Compound & Symmetry & Functional & Remark & Result \\
\hline
monoclinic KCaTaS₄ & P2₁/m & r2SCAN+rVV10 & - & potassium electric field gradient (Vzz) -0.86 ×10²¹ V/m²; potassium electric field gradient (EFG) asymmetry parameter 0.06; modulus of the potassium nuclear quadrupole coupling e²Qq/h 1.26 MHz; frequency of the uppermost K NQR line 0.628 MHz; calcium electric field gradient (Vzz) 1.98 ×10²¹ V/m²; calcium electric field gradient (EFG) asymmetry parameter 0.44 \\
Y2MgSe4 & I-42d & r2SCAN & - & energy spacing of the two uppermost valence bands 0.25 eV \\
orthorhombic LaAuGe₃ & Cmcm & r2SCAN & - & lanthanum electric field gradient (Vzz) -2.43 ×10²¹ V/m²; lanthanum electric field gradient (EFG) asymmetry parameter 0.22; modulus of the lanthanum nuclear quadrupole coupling e²Qq/h 12.1 MHz; frequency of the uppermost La NQR line 2.58 MHz \\
monoclinic Ca₃Pm₂UN₆ & C2/m & r2SCAN & - & electron DOS effective mass 5.3 m₀; NC (300 K) 3.1e+20 cm^-3; CB1–CB2 separation 0.24 eV; effective mass (holes) 3.9 m₀; hole DOS effective mass 7.4 m₀; 300 K effective density of valence-band states NV 5.1e+20 cm^-3 \\
tetragonal FeNi₅Sb & P4/mmm & r2SCAN & - & Fe 3d partial density of states at the Fermi level per eV per Fe atom 0.23; Ni 3d partial density of states at the Fermi level per eV per Ni atom 0.63; Sb 5s partial density of states at the Fermi level per eV per Sb atom 0.068; Sb 5p partial density of states at the Fermi level per eV per Sb atom 0.17 \\
tetragonal KNa₄CuO₂Se & P4/mmm & r2SCAN shifted to the HSE06 gap & - & zero-frequency electronic refractive index 1.81; electronic contribution to the dielectric constant 3.26; refractive index at 589 nm 1.88; birefringence in the long-wavelength limit 0.050; Δn(589 nm) 0.050; constringence 13 \\
tetragonal In₈Se & I4/mmm & r2SCAN & elastically unstable & D_calc 6.95 g/cm³ \\
monoclinic PtVSe₄ & Cm & r2SCAN+rVV10 & - & electron effective mass 0.92 m₀ \\